formula	symmetry	theory	result
Hf2ON2	P2/c, #13	r²SCAN	formation energy from the elements -2.37 eV per atom
CaPtZn2	Pnma, #62	r²SCAN	⟨q_Bader⟩(Ca) 1.39 e; ⟨q_Bader⟩(Pt) -1.52 e; ⟨q_Bader⟩(Zn) 0.06 e
La2Ni3CuGa4	P-4m2, #115	r²SCAN	EFG V_zz (La) 4.48 ×10²¹ V/m²; EFG asymmetry parameter η at the La site 0.39; La quadrupolar coupling magnitude 22.3 MHz; highest nuclear quadrupole resonance frequency of lanthanum 4.71 MHz; EFG V_zz (Cu) 2.68 ×10²¹ V/m²; EFG asymmetry parameter η at the Cu site 0.00
Ti4O7	C2/m, #12	r2SCAN+U	DOS effective mass m_d* of the conduction band 3.4 mₑ; conduction band effective density of states N_c at 300 K 1.6e+20 cm⁻³; energy separation to the next conduction band of the same spin 0.11 eV; hole eff. mass 7.2 mₑ; density of states effective mass of holes 14 mₑ; effective density of states in the valence band at 300 K 1.3e+21 cm⁻³
BaAu12Ga6	R-3m	r²SCAN	total DOS at the Fermi energy calculated with SOC 0.31 per eV per atom
TlAgFeCl5	C2/c, #15	r2SCAN+U+rVV10	energy separation to the next valence band of the same spin 0.02 eV
Cs2KIn3F12	R-3m	r²SCAN	ab-plane effective electron mass 0.58 mₑ; m_e* along c 0.71 mₑ
CsK2Cu3P2	R-3m, #166	r2SCAN+rVV10	mean Cs Bader volume 34.9 Å3; mean K Bader volume 20.1 Å3; mean Cu Bader volume 18.8 Å3; mean P Bader volume 29.9 Å3
Rb3SbSe4	Pnma, #62	r2SCAN+rVV10	mean atomic volume 35.7 Å³ per atom
TlGaO2	Ima2, #46	r²SCAN	m_e* along c 0.50 mₑ; electron m* (∥ b) 0.55 mₑ; conduction-band effective mass along a 0.56 mₑ
Co3RhTe8	C2/m, #12	r2SCAN+rVV10	interband imaginary permittivity ε″ at 0.5 eV 32; interband imaginary permittivity ε″ at 0.75 eV 25; interband imaginary permittivity ε″ at 1 eV 27; interband imaginary permittivity ε″ at 1.25 eV 23; interband imaginary permittivity ε″ at 1.5 eV 17; interband imaginary permittivity ε″ at 2 eV 21
Li2AgAl	F-43m	r²SCAN	interband imaginary permittivity ε″ at 3 eV 1.2; interband imaginary permittivity ε″ at 5 eV 4.4